First-principles data

r²SCAN predicts that CsPbI3 (space group Cmcm) (ε_biax = +1.6% in the (001) plane, all other strains zero) has a mean NN distance of 3.394 Å, a minimum first-shell distance around Cs of 3.910 Å and a longest center-to-vertex distance in the Cs coordination polyhedron of 4.082 Å.
r²SCAN predicts that TiNb2Ru4Al (space group R-3m) (+2% biaxial strain in the (0001) plane, other dimensions held) has a mean NN distance of 2.679 Å, a minimum first-shell distance around Al of 2.695 Å and a longest center-to-vertex distance in the Al coordination polyhedron of 2.728 Å.
r²SCAN predicts that Zr3Ni4Ge4 (space group Immm) (strained +4.5% in shear between [100] and [010]) has a mean NN distance of 2.471 Å, a minimum first-shell distance around Ni of 2.362 Å and a longest center-to-vertex distance in the Ni coordination polyhedron of 2.914 Å.
HSE06+D3 gives C3H3N7O3 (space group P-1) (+1.6% biaxial strain in the (100) plane, other dimensions held) a mean NN distance of 1.192 Å, a minimum first-shell distance around H of 1.026 Å and a longest center-to-vertex distance in the H coordination polyhedron of 1.090 Å.
r²SCAN predicts that MgRh4In3 (space group Cmmm) (in the unit cell of MgRh4Al3) has a mean NN distance of 2.574 Å and an avg. NN distance at the In site (8 neighbors) of 2.609 Å.
HSE06 gives β-Mn2V2O7 (space group C2/m) (-2.4% biaxial strain in the (001) plane, other dimensions held) a mean NN distance of 1.759 Å, a minimum first-shell distance around Mn of 2.067 Å and a longest center-to-vertex distance in the Mn coordination polyhedron of 2.264 Å.
r²SCAN predicts that NbWGe (space group P4/nmm) (in the unit cell of ZrWGe) has a mean NN distance of 2.721 Å and an avg. NN distance at the Nb site (5 neighbors) of 2.747 Å.
r²SCAN gives K2TeO2F4 (space group I4/m) (in the unit cell of Rb2TeO2F4) a mean NN distance of 2.101 Å and an avg. NN distance at the K site (8 neighbors) of 2.932 Å.
r²SCAN predicts that Cu2AuGaSe4 (space group I-42m) (+2% biaxial strain in the (100) plane, other dimensions held) has a mean NN distance of 2.443 Å, a minimum first-shell distance around Au of 2.582 Å and a longest center-to-vertex distance in the Au coordination polyhedron of 2.582 Å.
r²SCAN predicts that Cs2RhBr5 (space group P4/mmm) (in the unit cell of Cs2RhCl5) has a mean NN distance of 2.755 Å and an average distance from the Br site to its first coordination shell of 2.483 Å.
HSE06 predicts that chalcopyrite AgInSe2 (space group I-42d) (ε_biax = +1% in the (110) plane, all other strains zero) has a mean NN distance of 2.635 Å, a minimum first-shell distance around Ag of 2.694 Å and a longest center-to-vertex distance in the Ag coordination polyhedron of 2.698 Å.
r²SCAN predicts that W2Co3PtNi2 (space group Pmm2) (in the unit cell of Fe2Co3PtNi2) has a mean NN distance of 2.474 Å and an avg. NN distance at the W site (12 neighbors) of 2.549 Å.